Computed values

LiTa$_2$ in No. 11 was studied in hybrid DFT (HSE06), where its θ$_D$ from elastic constants equals 178.2 K.
Within DFT (PBEsol), Hg$_4$SSe$_2$Te in No. 12 is found to have a θ$_D$ from elastic constants of 171.2 K.
Be4Si3CN8 in C2 was studied in PET-MAD-S 1.6 (machine-learned potential), where its θ$_D$ from elastic constants equals 1207 K.
Within DFT (PBEsol), TlInK$_2$I$_6$ in No. 146 is found to have a θ$_D$ from elastic constants of 90.70 K.
elemental selenium in No. 5 was studied in DFT (PBEsol), where its θ$_D$ from elastic constants equals 217.4 K. In the lab, Se (P3121) shows a Debye temperature of 152 K (calorimetric, limit T to 0 K).
Within DFT (PBEsol), BiMnSbO$_6$ in No. 149 (remark: doubtful) is found to have a θ$_D$ from elastic constants of 443.9 K.
Within DFT (PBEsol), MgCd7SSe7 in P3m1 is found to have a θ$_D$ from elastic constants of 188.1 K.
Al$_4$NP$_2$As in No. 8 was studied in GFN1-xTB (tight binding), where its θ$_D$ from elastic constants equals 440.5 K.
Within hybrid DFT (HSE06), Ta5Ru3 in Cmmm is found to have a θ$_D$ from elastic constants of 365.8 K.
Al$_2$GaInP$_4$ in No. 115 was studied in DFT (r2SCAN), where its θ$_D$ from elastic constants equals 440.5 K.
Within DFT (PBEsol), GaPTe$_2$ in No. 166 is found to have a θ$_D$ from elastic constants of 268.6 K.
Within DFT (PBEsol), TiNbC$_2$ in No. 59 is found to have a θ$_D$ from elastic constants of 861.4 K.
Within DFT (PBEsol), ZnSrOTe in No. 36 is found to have a θ$_D$ from elastic constants of 241.5 K.
CdSc$_2$ in No. 63 was studied in DFT (PBEsol), where its θ$_D$ from elastic constants equals 292.9 K.
Ag$_2$Te$_2$Se in No. 12 was studied in hybrid DFT (HSE06), where its θ$_D$ from elastic constants equals 109.4 K.
Within vdW-DF-C09, AuRbF$_6$ in No. 148 is found to have a θ$_D$ from elastic constants of 228.7 K.